{"formula": "MnMoAs", "sg": "F-43m, No. 216", "xc": "r2SCAN", "computed VBM–CBM gap [eV]": 0.00}
{"formula": "La2Re3B7", "sg": "Pcca", "xc": "r2SCAN", "absorptive part of the interband relative permittivity at 0.5 eV": 35, "absorptive part of the interband relative permittivity at 0.75 eV": 31, "absorptive part of the interband relative permittivity at 1 eV": 27, "absorptive part of the interband relative permittivity at 1.25 eV": 26, "absorptive part of the interband relative permittivity at 1.5 eV": 25, "absorptive part of the interband relative permittivity at 2 eV": 22}
{"formula": "AcFePuO6", "sg": "P312", "xc": "r2SCAN+U", "depth of the other spin channel's band edge below the valence band maximum [eV]": 0.73, "opposite-spin conduction band edge above the CBM [eV]": 0.68}
{"formula": "Zn2PdMn", "sg": "I4/mmm, No. 139", "xc": "r2SCAN", "stiffness coefficient c11 [GPa]": 170, "stiffness coefficient c12 [GPa]": 113, "stiffness coefficient c13 [GPa]": 106, "stiffness coefficient c33 [GPa]": 145, "stiffness coefficient c44 [GPa]": 82.2, "stiffness coefficient c66 [GPa]": 81.0}